Simulation summary

According to unimolecular rate theory on ωB97M(2)//PBE0-D3(BJ), gaseous CH2CNCCH (10 Pa in N2 carrier gas at 100 Pa) (remark: the same calculation in ωB97M-V missed its lab check on main-group rates; faster routes may be missing) has a decadic logarithm of the maximum total rate coefficient for single-step unimolecular decomposition in s⁻¹ at 100 °C of -31.7, a decadic logarithm of the maximum total rate coefficient for single-step unimolecular decomposition in s⁻¹ at 200 °C of -21.2, a decadic logarithm of the maximum total rate coefficient for single-step unimolecular decomposition in s⁻¹ at 300 °C of -14.4, a decadic logarithm of the maximum total rate coefficient for single-step unimolecular decomposition in s⁻¹ at 400 °C of -9.8 and a temperature at which the upper bound on the total single-step unimolecular decomposition rate constant reaches 0.01 s⁻¹ of 710 °C. At the unimolecular rate theory on r²SCAN-D4//PBE0-D3(BJ) level, gaseous cyclo[CH2CH2CHCHCHCHCHCH] (10 Pa in N2 carrier gas at 100 Pa) (remark: the same calculation in ωB97M-V missed its lab check on main-group rates; faster routes may be missing) shows a decadic logarithm of the maximum total rate coefficient for single-step unimolecular decomposition in s⁻¹ at 100 °C of -13.0, a decadic logarithm of the maximum total rate coefficient for single-step unimolecular decomposition in s⁻¹ at 200 °C of -6.7, a decadic logarithm of the maximum total rate coefficient for single-step unimolecular decomposition in s⁻¹ at 300 °C of -2.6, a decadic logarithm of the maximum total rate coefficient for single-step unimolecular decomposition in s⁻¹ at 400 °C of 0.3 and a temperature at which the upper bound on the total single-step unimolecular decomposition rate constant reaches 0.01 s⁻¹ of 320 °C.